Calculated properties

Crystal & Space group & Case & Theory & Remark & Surface energy γ [J/m2] \\
\hline
PtPd3 & I4/mmm & (100) surface, 7.8 Å film & PET-OMAD-S (machine-learned potential) & - & 1.86 \\
triclinic IrTe2 & - & (0 0 1) face, 8.5 Å film & DFT (r2SCAN) & - & 0.63 \\
Te & P3121 & (0001) face, 9.9 Å film & PET-OMAD-S (machine-learned potential) & - & 0.43 \\
CuGe2P3 & Cc & (0 1 0) face, 11.3 Å film & DFT (PBEsol) & - & 0.90 \\
hR24-WB3 & - & (10-10) face, 6.0 Å film & hybrid DFT (HSE06) & doubtful: it includes the strain energy of another functional's geometry & 3.90 \\
TaV2N & C2/m & (0 0 1) face, 8.4 Å film & DFT (r2SCAN) & doubtful & 3.47 \\
Nb4GaSb2 & I4/mcm & (1 0 1) face, 4.5 Å film & DFT (PBEsol) & - & 1.72 \\
Au3Ag2 & P4/m & (110) surface, 18.0 Å film & DFT (PBEsol) & - & 1.29 \\
FeNi5 & Cmmm & (010) surface, 5.2 Å film & hybrid DFT (HSE06) & doubtful: it includes the strain energy of another functional's geometry & 1.98 \\
BaNiGe & Cmce & (0 0 1) face, 7.7 Å film & DFT (r2SCAN) & - & 1.07 \\
YIr2P2 & P4/nmm & (1 0 0) face, 8.2 Å film & PET-MAD-S 1.6 (machine-learned potential) & - & 1.26 \\
Ir3ZnGa2 & P4/mmm & (1 1 0) face, 6.4 Å film & hybrid DFT (HSE06) & doubtful: it includes the strain energy of another functional's geometry & 1.98 \\
Sr2MgZn & R3m & (11-20) face, 7.1 Å film & WC & doubtful: it includes the strain energy of another functional's geometry & 0.68 \\
MgZn2S3 & I-4m2 & (100) surface, 3.8 Å film & DFT (PBEsol) & - & 0.46 \\
FrTlCl3 & Fm-3m & (1 1 0) face, 15.6 Å film & PET-MAD-S 1.6+D3(BJ) (machine-learned potential) & - & 0.21 \\
CrCu8 & I4/mmm & (001) surface, 3.6 Å film & hybrid DFT (HSE06) & doubtful: it includes the strain energy of another functional's geometry & 1.37 \\
Sr3Ti2O6 & I4/mmm & (1 0 1) face, 3.8 Å film & AM05 & doubtful: it includes the strain energy of another functional's geometry & 1.18 \\
anti-CdCl2-type Cs2O & - & (11-20) face, 12.4 Å film & DFT (r2SCAN) & - & 0.23 \\
IrPdSi2 & Pmc21 & (1 1 0) face, 9.0 Å film & r²SCAN+SOC & doubtful: it includes the strain energy of another functional's geometry & 1.59 \\
Cs2LaAgI6 & P-3m1 & (10-10) face, 7.2 Å film & DFT (PBEsol) & - & 0.06 \\
LaIr4B4 & P42/n & (0 0 1) face, 5.9 Å film & hybrid DFT (HSE06) & doubtful: it includes the strain energy of another functional's geometry & 2.25 \\
In2GaAl2Sb5 & I-4m2 & (1 0 0) face, 4.5 Å film & hybrid DFT (HSE06) & - & 0.42 \\
BaRu2O6 & P-31m & (11-20) face, 5.3 Å film & MACE-MPA-0 (machine-learned potential) & - & 0.49 \\
Mg2RhSi & P63/mmc & (10-10) surface, 10.8 Å film & rev-vdW-DF2 & doubtful: it includes the strain energy of another functional's geometry & 1.72 \\
RuIr4Co3 & P4/mmm & (1 1 0) face, 7.5 Å film & PET-OMat-S (machine-learned potential) & - & 2.78 \\
ZrGe3 & Cmcm & (0 0 1) face, 7.6 Å film & DFT (r2SCAN) & - & 0.98 \\
TaNbW4 & P-3m1 & (11-20) face, 4.5 Å film & hybrid DFT (HSE06) & doubtful: it includes the strain energy of another functional's geometry & 3.30 \\
La2PdIn2 & C2/m & (0 1 0) face, 6.0 Å film & rev-vdW-DF2 & - & 1.02 \\
YNi2Sb2 & P4/nmm & (1 0 0) face, 8.7 Å film & r²SCAN+rVV10 & - & 0.98 \\
Pt4CuSn & C2/m & (1 0 0) face, 4.4 Å film & DFT (r2SCAN) & - & 1.38 \\
ε-In2S3 & - & (11-20) face, 13.1 Å film & TPSS & doubtful: it includes the strain energy of another functional's geometry & 0.45 \\
Fe4Co3 & R-3m & (0001) face, 5.7 Å film & PET-OMat-S (machine-learned potential) & - & 2.48 \\